{"compound": "TlMoF4", "space_group": "P21/c", "method": "DFT-r2SCAN", "maximum on-site magnetic moment [μ_B]": 1.18, "magnetization [T]": 0.00, "energy advantage of parallel spin alignment over the best alternative arrangement [meV per magnetic atom]": -147}
{"compound": "Cd2FeNbO6", "space_group": "R3", "method": "r2SCAN+U", "maximum on-site magnetic moment [μ_B]": 3.98, "magnetization [T]": 0.00, "energy advantage of parallel spin alignment over the best alternative arrangement [meV per magnetic atom]": -16}
{"compound": "Sc2Hf3GaSb3", "space_group": "P63/mcm", "method": "r2SCAN+rVV10", "maximum on-site magnetic moment [μ_B]": 0.27, "magnetization [T]": 0.00, "absolute DOS spin polarization at E_F [%]": 0.00, "energy advantage of parallel spin alignment over the best alternative arrangement [meV per magnetic atom]": -8}
{"compound": "V2S5", "space_group": "P1", "method": "DFT-r2SCAN", "remark": "the magnetic order is undecided", "maximum on-site magnetic moment [μ_B]": 1.55, "magnetization [T]": 0.12}
{"compound": "Zn3CoS4", "space_group": "P-43m", "method": "DFT-r2SCAN", "maximum on-site magnetic moment [μ_B]": 2.37, "magnetization [T]": 0.00, "energy advantage of parallel spin alignment over the best alternative arrangement [meV per magnetic atom]": -19}
{"compound": "WBO4", "space_group": "I41/a", "method": "r2SCAN+U", "maximum on-site magnetic moment [μ_B]": 0.53, "magnetization [T]": 0.00, "energy advantage of parallel spin alignment over the best alternative arrangement [meV per magnetic atom]": -7}
{"compound": "Ta2V4O9", "space_group": "P-3c1", "method": "DFT-r2SCAN", "maximum on-site magnetic moment [μ_B]": 1.90, "magnetization [T]": 0.00, "energy advantage of parallel spin alignment over the best alternative arrangement [meV per magnetic atom]": -297}
{"compound": "MnFe2Ge2", "space_group": "Pmma", "method": "DFT-r2SCAN", "maximum on-site magnetic moment [μ_B]": 3.51, "magnetization [T]": 0.00, "absolute DOS spin polarization at E_F [%]": 0.00, "energy advantage of parallel spin alignment over the best alternative arrangement [meV per magnetic atom]": -28}
{"compound": "La2NpO4S", "space_group": "Amm2", "method": "r2SCAN+U", "remark": "the magnetic order is undecided", "maximum on-site magnetic moment [μ_B]": 2.68, "magnetization [T]": 0.24, "energy advantage of parallel spin alignment over the best alternative arrangement [meV per magnetic atom]": 0.0}
{"compound": "Tl2VO3", "space_group": "Pnma", "method": "r2SCAN+U", "remark": "the magnetic order is undecided", "maximum on-site magnetic moment [μ_B]": 0.74, "magnetization [T]": 0.10, "energy advantage of parallel spin alignment over the best alternative arrangement [meV per magnetic atom]": 1}
{"compound": "Ta7Fe9Sb8", "space_group": "P-42m", "method": "DFT-r2SCAN", "maximum on-site magnetic moment [μ_B]": 3.11, "magnetization [T]": 0.08, "energy advantage of parallel spin alignment over the best alternative arrangement [meV per magnetic atom]": 43.6}
{"compound": "tungsten oxydichloride", "space_group": "Immm", "method": "r2SCAN+U+rVV10", "maximum on-site magnetic moment [μ_B]": 0.87, "magnetization [T]": 0.00, "absolute DOS spin polarization at E_F [%]": 0.00}
{"compound": "monoclinic yttrium nickelate", "method": "r2SCAN+U", "maximum on-site magnetic moment [μ_B]": 1.48, "magnetization [T]": 0.22, "energy advantage of parallel spin alignment over the best alternative arrangement [meV per magnetic atom]": 29, "observed": "ordered moment = 1.4 μB (monoclinic perovskite, for Ni, Ni2+ site of charge-disproportionated structure)"}
{"compound": "FeCo14Ge", "space_group": "P4/mmm", "method": "DFT-r2SCAN", "maximum on-site magnetic moment [μ_B]": 2.96, "magnetization [T]": 1.83, "absolute DOS spin polarization at E_F [%]": 60, "energy advantage of parallel spin alignment over the best alternative arrangement [meV per magnetic atom]": 85}
{"compound": "TiNbVO6", "space_group": "Pc", "method": "DFT-r2SCAN", "remark": "the magnetic order is undecided", "maximum on-site magnetic moment [μ_B]": 1.44, "magnetization [T]": 0.24, "energy advantage of parallel spin alignment over the best alternative arrangement [meV per magnetic atom]": -1}
{"compound": "ScMnFe4", "space_group": "F-43m", "method": "DFT-r2SCAN", "maximum on-site magnetic moment [μ_B]": 3.84, "magnetization [T]": 1.80, "absolute DOS spin polarization at E_F [%]": 74, "energy advantage of parallel spin alignment over the best alternative arrangement [meV per magnetic atom]": 44}
{"compound": "Ni2(PO4)F", "space_group": "P21/c", "method": "DFT-r2SCAN", "maximum on-site magnetic moment [μ_B]": 1.67, "magnetization [T]": 0.00, "energy advantage of parallel spin alignment over the best alternative arrangement [meV per magnetic atom]": -14}
{"compound": "GaCrVO4Br", "space_group": "C2/m", "method": "r2SCAN+U", "maximum on-site magnetic moment [μ_B]": 2.48, "magnetization [T]": 0.00, "energy advantage of parallel spin alignment over the best alternative arrangement [meV per magnetic atom]": -1}
{"compound": "LuTiO3 perovskite", "method": "r2SCAN+U", "maximum on-site magnetic moment [μ_B]": 0.68, "magnetization [T]": 0.21, "energy advantage of parallel spin alignment over the best alternative arrangement [meV per magnetic atom]": 4}
{"compound": "strontium manganite", "space_group": "Pm-3m", "method": "r2SCAN+U", "maximum on-site magnetic moment [μ_B]": 2.51, "magnetization [T]": 0.00, "energy advantage of parallel spin alignment over the best alternative arrangement [meV per magnetic atom]": -69, "observed": "ordered moment = 2.6 μB (cubic perovskite, for Mn)"}
{"compound": "perovskite lanthanum titanium trioxide", "space_group": "Pnma", "method": "r2SCAN+U", "maximum on-site magnetic moment [μ_B]": 0.65, "magnetization [T]": 0.00, "energy advantage of parallel spin alignment over the best alternative arrangement [meV per magnetic atom]": -7, "observed": "ordered moment = 0.46 μB (orthorhombic, for Ti); LaTiO3 (phase not stated): saturation moment per atom = 0.0014 μB (polycrystal, 4.2 K, weak ferromagnet, approximate value)"}
{"compound": "BeV2O4", "space_group": "I41/a", "method": "r2SCAN+U", "maximum on-site magnetic moment [μ_B]": 1.43, "magnetization [T]": 0.00, "energy advantage of parallel spin alignment over the best alternative arrangement [meV per magnetic atom]": -120}
{"compound": "Mn2Ga2S5", "space_group": "P-3m1", "method": "r2SCAN+rVV10", "maximum on-site magnetic moment [μ_B]": 4.26, "magnetization [T]": 0.00, "energy advantage of parallel spin alignment over the best alternative arrangement [meV per magnetic atom]": -61}
{"compound": "CmO2", "space_group": "Fm-3m", "method": "DFT-r2SCAN", "maximum on-site magnetic moment [μ_B]": 5.94, "magnetization [T]": 1.76, "absolute DOS spin polarization at E_F [%]": 100, "energy advantage of parallel spin alignment over the best alternative arrangement [meV per magnetic atom]": 60}